DFT results

With r2SCAN, we obtain for Hf4Co2In3Ga2 [C2/m] a net magnetic moment μ of 0.00 μB/atom.
Calculations on Ba3In2O5Cl2 [I4/mmm] with evGW0 yield a calculated band-gap energy of 3.62 eV.
Calculations on YZrNi2 [P2_1/m] with r2SCAN yield a ρ of 6.78 g/cm³, an E_hull (compound itself excluded from the hull) of 7 meV atom⁻¹, an E_coh of 5.19 eV per atom and a total DOS at the Fermi energy of 0.68 per eV per atom.
With r2SCAN, we obtain for Ni9Pt2Sb [P-3m1] a mean atomic volume of 12.1 Å³/atom.
With HSE06+D3, we obtain for HoAu3(NO2)4(NO3)16 [P-1] (remark: 4f levels left out) a calculated Eg (with SOC) of 3.48 eV.
Calculations on K2SrZn2O4 [C2/m] with HSE06 yield a calculated band-gap energy of 3.52 eV.
Calculations on Sr4Bi3 [I-43d] with r²SCAN+rVV10 yield a bulk elastic modulus of 33 GPa.
With DD-r²SCANH with spin-orbit coupling, we obtain for chalcopyrite BeSnAs2 a calculated band-gap energy of 1.19 eV.
Calculations on Cs2Rb4O [I4/mmm] with r2SCAN (remark: the magnetic order is undecided) yield a net magnetic moment μ of 0.07 μB/atom.
With r²SCAN+rVV10, we obtain for CsScS2 [R-3m] a bulk elastic modulus of 53 GPa.
Calculations on perovskite LaTmO3 with r2SCAN yield a H2O adsorption energy (r2SCAN) of -0.96 eV.
Calculations on CoAl2 [Fm-3m] (slab: large) with r2SCAN yield an O adsorption energy (r2SCAN) of -0.892 eV.